First-principles data

According to r²SCAN, Fe$_{5}$Pt$_{2}$PdNi$_{2}$ (P4/mmm) has a near-Fermi-level density of states (DOS, window half-width ≈ 0.2 eV) of 0.614 states/eV per atom, a near-E$_{F}$ spin polarization of -54.66 % and a maximum spin magnetic moment on a single atom of 3.118 μB.
According to MS-B86bl, Y$_{2}$Hg$_{2}$In (P4/mbm) has a near-Fermi-level density of states (DOS, window half-width ≈ 0.2 eV) of 0.592 states/eV per atom.
According to GGA-PBEsol, ordered SrAgP$_{0.5}$Sb$_{0.5}$ (P-6m2) (+4.5% biaxial strain in the (10-10) plane, other dimensions held) has a near-Fermi-level density of states (DOS, window half-width ≈ 0.2 eV) of 0.049 states/eV per atom, an energy difference ΔE with respect to the unstrained lattice of 33.71 meV/atom and an average in-plane stress (tensile positive) of 4.304 GPa.
According to HSE, BaCuSO (Pmmm) has a near-Fermi-level density of states (DOS, window half-width ≈ 0.2 eV) of 0.206 states/eV per atom and a Fermi velocity averaged over the Fermi surface of 7.164 10⁵ m/s.